Computed values

crystal; symmetry; case; functional; remark; result
β-phase Si3N4 (0001) surface with areal densities of 6.0 NH2/nm² and 6.0 NH/nm²; -; band of the symmetric N-H stretch of weakly hydrogen-bonded NH2 bonded to Si (one mode per cell) at the reacting site before the step N-H* + SiH2I2 → N-SiH2I* + HI, 1.5 nm² cell; rev-vdW-DF2; not checked against measurements; IR band intensity per simulation cell (electric field along the surface normal) 0.1 km/mol
cubic aluminum; Fm-3m, No. 225; Al vacancy at the intrinsic stacking fault on (111); RPBE on rescaled r2SCAN geometries (VASP); not checked against measurements; segregation energy at the site closest to the fault plane (negative = bound) -0.015 eV
a-SiO2 with a surface OH coverage of 4.1 per nm²; -; "reaction EtOH → OEt* + H* (by O-H scission, opening one of the surface's Si-O bonds; EtOH = ethanol), 1.45 nm² cell"; r2SCAN+rVV10; "not checked against measurements; one patch of a glass that a learned potential made; the slab has a lower form"; energy change of reaction from isolated reactants to adsorbed products -0.85 eV
clean Ru(0001) vs. a-Si3N4 bearing 4.3 NH2/nm² and 4.3 NH/nm²; -; initial uptake of tricarbonyl(2,3-dimethylbutadiene)ruthenium with no inhibitor, precursor at 10 Pa; transition-state theory on rev-vdW-DF2//r2SCAN+rVV10 (no better than guessing on published processes); "this method missed its lab check on sticking probabilities; first steps on ideal surfaces, not a film's selectivity; one patch of a glass that a learned potential made; the slab has a lower form; this approach missed its lab check on selectivity; uptake on Ru(0001) may be too high"; "log10 of the ratio of the uptake rate on Ru(0001) to that on Si3N4 at 150 °C 17.5; log10 of the ratio of the uptake rate on Ru(0001) to that on Si3N4 at 250 °C 15.0; log10 of the ratio of the uptake rate on Ru(0001) to that on Si3N4 at 350 °C 13.3"